Simulation summary

hydroxylated (0001) surface of α-Al₂O₃ with a bridging OH density of 15.3 nm⁻², F atom (bonded to Hf) of intact adsorbed HfF4, θ = 0.73 nm⁻²
functional: r²SCAN ΔSCF on r²SCAN+rVV10 geometries
remark: its lab check passed, but had no case like this
core-level F 1s binding energy (from the vacuum level of the adsorbate-free surface, calibrated to one measured line): 687.51 eV

clean NiSi(010) (Pnma setting, b the shortest axis), F atom (in C2F3O; bonded to C; one of 3 alike) of reacted CF3COOH (split into OH (on Si) and C2F3O (on Ni and Si)), θ = 0.89 nm⁻²
functional: r²SCAN ΔSCF on r²SCAN+rVV10 geometries
remark: its lab check passed, but had no case like this; the thin slab distorts; the surface is metastable, as it has a lower form; other products may be lower
core-level F 1s binding energy (from the Fermi level, calibrated to one measured line): 686.75 eV

fluorinated (-111) surface of monoclinic HfO₂ with 18.3 F atoms per nm², surface F atom (bonded to Hf; 0.5 Å below the adsorbate-free surface's top heavy atom) beside intact adsorbed hexafluoroacetylacetone (enol), θ = 0.76 nm⁻²
functional: r²SCAN ΔSCF on r²SCAN+rVV10 geometries
remark: its lab check passed, but had no case like this; the surface is metastable, as it has a lower form; a bond of the surface opens
core-level F 1s binding energy (from the vacuum level of the adsorbate-free surface, calibrated to one measured line): 691.20 eV

(110) surface of molybdenum with a 2×1 superstructure of oxygen in threefold hollows at half-monolayer coverage, F atom (in C5HF6O2; bonded to C; one of 6 alike) of reacted hexafluoroacetylacetone (enol) (split into C5HF6O2 (on Mo) and H (on O)), θ = 0.89 nm⁻²
functional: r²SCAN ΔSCF on r²SCAN+rVV10 geometries
remark: its lab check passed, but had no case like this; other products may be lower
core-level F 1s binding energy (from the Fermi level, calibrated to one measured line): 686.95 eV

pristine NiAl(110), F atom (bonded to 2 Al of the surface) of reacted WF6 (split into F5W (on Al and Ni) and F (on Al)), θ = 1.08 nm⁻²
functional: PBEsol ΔSCF on r²SCAN+rVV10 geometries
remark: its lab check passed, but had no case like this; other products may be lower
core-level F 1s binding energy (from the Fermi level, calibrated to one measured line): 684.95 eV

amorphous SiO₂ with 4.1 OH groups/nm², F atom (in a molecule with no bond to the surface; bonded to Cl) of intact adsorbed ClF3, θ = 0.69 nm⁻²
functional: HSE06 ΔSCF on r²SCAN+rVV10 geometries
remark: its lab check passed, but had no case like this; one small patch, and a learned potential made the glass; the surface is metastable, as it has a lower form; less sure, as electrons probably drifted into a level that the hole pulls down
core-level F 1s binding energy (from the vacuum level of the adsorbate-free surface, calibrated to one measured line): 693.37 eV

Si(100)-(2×1) with two H atoms per dimer, one at each end, F atom (in F4S, which has no bond to the surface; bonded to S; F-S 1.56 Å; one of 2 alike) of reacted SF6 (split into F4S (with no bond to the surface) and 2 × F (on Si)), θ = 0.85 nm⁻²
functional: PBEsol ΔSCF on r²SCAN+rVV10 geometries
remark: its lab check passed, but had no case like this; other products may be lower; less sure, as electrons probably drifted into a level that the hole pulls down
core-level F 1s binding energy (from the vacuum level of the adsorbate-free surface, calibrated to one measured line): 693.01 eV

bare Rh(111) slab, F atom (bonded to 3 Rh of the surface; one of 2 alike) of reacted F2 (split into 2 × F (on Rh)), θ = 1.01 nm⁻²
functional: PBEsol ΔSCF on r²SCAN+rVV10 geometries
remark: its lab check passed, but had no case like this; other products may be lower
core-level F 1s binding energy (from the Fermi level, calibrated to one measured line): 682.85 eV

non-crystalline Si₃N₄ functionalized with NH₂ at 4.3 groups/nm² and NH at 4.3 groups/nm², F atom (bonded to Si of the surface; F-surface Si 1.61 Å) of reacted XeF2 (split into Xe (with no bond to the surface) and 2 × F (on Si)), θ = 0.86 nm⁻²
functional: r²SCAN ΔSCF on r²SCAN+rVV10 geometries
remark: its lab check passed, but had no case like this; one small patch, and a learned potential made the glass; the surface is metastable, as it has a lower form; other products may be lower
core-level F 1s binding energy (from the vacuum level of the adsorbate-free surface, calibrated to one measured line): 690.38 eV

bare Ru(0001) slab, F atom (in F4W; bonded to W, and to Ru of the surface; one of 2 alike) of the adsorbed product of the step WF5* → WF4* + F* (earlier: WF6 dissociates at its bond to F), θ = 0.99 nm⁻²
functional: RPBE ΔSCF on r²SCAN+rVV10 geometries
remark: its lab check passed, but had no case like this; the product may have lower forms
core-level F 1s binding energy (from the Fermi level, calibrated to one measured line): 684.59 eV

clean C54-TiSi₂(001), F atom (bonded to Si; one of 2 alike) of intact adsorbed SiF4, θ = 0.64 nm⁻²
functional: RPBE ΔSCF on r²SCAN+rVV10 geometries
remark: its lab check passed, but had no case like this; the thin slab distorts; the surface is metastable, as it has a lower form; a bond of the surface opens
core-level F 1s binding energy (from the Fermi level, calibrated to one measured line): 686.36 eV

pristine TiN(100), F atom (bonded to Ti of the surface; one of 2 alike) of reacted XeF2 (split into Xe (on Ti) and 2 × F (on Ti)), θ = 0.86 nm⁻²
functional: PBEsol ΔSCF on r²SCAN+rVV10 geometries
remark: its lab check passed, but had no case like this; other products may be lower
core-level F 1s binding energy (from the Fermi level, calibrated to one measured line): 683.95 eV